We ran PET-OMat-S (machine-learned potential) on URuGa5 (space group P4/mmm) (+3.6% shear strain between [110] and [001]) (remark: not the ground state) and found that its energy relative to the unstrained cell is 5.821 meV/atom and its shear stress is 2.850 GPa.
When orthorhombic VSe (space group No. 63) (+3% uniaxial strain along [010]) is calculated with MACE-MPA-0 (machine-learned potential) (remark: doubtful: it relaxed to a cell whose proportions differ from the given one's by over 8%), the energy relative to the unstrained cell is 0.946 meV/atom and the uniaxial stress, positive in tension is 0.635 GPa.
We ran rev-vdW-DF2 on hexagonal TlGaSeTe (space group No. 187) (-4.5% biaxial strain in the (0001) plane) (remark: doubtful) and found that its energy relative to the unstrained cell is 1.582 meV/atom.
We ran HSE06 on CaAg6Ge2 (space group P4/mmm) (-2% biaxial strain in the (001) plane) (remark: doubtful) and found that its energy relative to the unstrained cell is 4.568 meV/atom.
We ran SevenNet-0 (machine-learned potential) on trigonal Pb5SnSe6 (space group No. 164) (+1% biaxial strain in the (11-20) plane) and found that its energy relative to the unstrained cell is 1.238 meV/atom and its mean in-plane stress, positive in tension is 0.656 GPa.
We ran PBEsol on monoclinic Cd2HgZnTe4 (space group No. 8) (+4.5% shear strain between [001] and [010]) and found that its energy relative to the unstrained cell is 3.692 meV/atom and its shear stress is 0.806 GPa.
We ran HSE06+D3(BJ) on HfZrSe10 (space group Amm2) (-3.6% biaxial strain in the (001) plane) and found that its energy relative to the unstrained cell is 30.71 meV/atom and its mean in-plane stress, positive in tension is -5.933 GPa.
When cubic K2TaBr6 (space group No. 225) (+1.5% biaxial strain in the (001) plane) is calculated with PET-MAD-S 1.6 (machine-learned potential), the energy relative to the unstrained cell is 0.710 meV/atom and the mean in-plane stress, positive in tension is 0.236 GPa.
When VReFe4 (space group F-43m) (+2% biaxial strain in the (001) plane, other dimensions held) is calculated with LDA, the energy relative to the unstrained cell is 18.94 meV/atom and the mean in-plane stress, positive in tension is 13.08 GPa.
When WS3 (space group Pm-3m) (-0.5% uniaxial strain along [111]) is calculated with r²SCAN (remark: doubtful: the k-mesh, or the interpolation on it, may be too coarse), the energy relative to the unstrained cell is 0.174 meV/atom and the uniaxial stress, positive in tension is -0.387 GPa.
We ran SCAN+rVV10 on antiperovskite Ti3AlN (-3% biaxial strain in the (111) plane) and found that its energy relative to the unstrained cell is 13.85 meV/atom and its mean in-plane stress, positive in tension is -6.588 GPa.
When cubic SiO2 (space group No. 230) (+1.5% biaxial strain in the (111) plane) is calculated with r²SCAN, the energy relative to the unstrained cell is 3.459 meV/atom and the mean in-plane stress, positive in tension is 2.235 GPa.
When tetragonal Ti2FePd9 (space group No. 123) (+1.5% shear strain between [001] and [100]) is calculated with CHGNet 0.3.0 (machine-learned potential), the energy relative to the unstrained cell is 0.498 meV/atom and the shear stress is 0.704 GPa.
We ran PET-OMAD-S (machine-learned potential) on LaCuPb (space group P63mc) (+0.75% biaxial strain in the (10-10) plane) and found that its energy relative to the unstrained cell is 0.776 meV/atom and its mean in-plane stress, positive in tension is 0.691 GPa.
We ran rVV10 on triclinic C18H16N2O4 (space group No. 2) (-2% biaxial strain in the (100) plane) and found that its energy relative to the unstrained cell is 0.388 meV/atom and its mean in-plane stress, positive in tension is -0.370 GPa.
We ran r²SCAN on CsGeO6Cl (space group P312) (-0.8% uniaxial strain along [11-20]) and found that its energy relative to the unstrained cell is 0.547 meV/atom and its uniaxial stress, positive in tension is -1.245 GPa.
We ran PET-OMat-S (machine-learned potential) on Ti3AlC2 MAX phase (+3% shear strain between [1-100] and [0001]) and found that its energy relative to the unstrained cell is 4.058 meV/atom and its shear stress is 3.363 GPa.
We ran PBEsol on monoclinic Ga2Al4N3P3 (space group No. 8) (-2% biaxial strain in the (100) plane) and found that its energy relative to the unstrained cell is 9.142 meV/atom and its mean in-plane stress, positive in tension is -4.875 GPa.
When RbLiGeF6 (space group P312) (+2% biaxial strain in the (11-20) plane) is calculated with PBEsol+D3, the energy relative to the unstrained cell is 1.634 meV/atom and the mean in-plane stress, positive in tension is 0.851 GPa.
When trigonal La3TiAl2O9 (space group No. 164) (+3% biaxial strain in the (11-20) plane) is calculated with MACE-MPA-0 (machine-learned potential), the energy relative to the unstrained cell is 23.18 meV/atom and the mean in-plane stress, positive in tension is 10.30 GPa.
When tetragonal FePt6Ni (space group No. 123) (-1% biaxial strain in the (001) plane) is calculated with EAM (force field), the energy relative to the unstrained cell is 2.244 meV/atom and the mean in-plane stress, positive in tension is -2.614 GPa.
We ran SevenNet-0 (machine-learned potential) on greenockite (CdS) (+3% shear strain between [0001] and [11-20]) and found that its energy relative to the unstrained cell is 0.865 meV/atom and its shear stress is 0.363 GPa.
We ran r²SCAN on Pd6Se (space group R-3m) (-1% uniaxial strain along [1-100]) and found that its energy relative to the unstrained cell is 0.059 meV/atom and its uniaxial stress, positive in tension is -0.219 GPa.
We ran PET-OMAD-S (machine-learned potential) on orthorhombic NiAl3 (space group No. 47) (+1.6% biaxial strain in the (001) plane, other dimensions held) and found that its energy relative to the unstrained cell is 5.336 meV/atom and its mean in-plane stress, positive in tension is 3.732 GPa.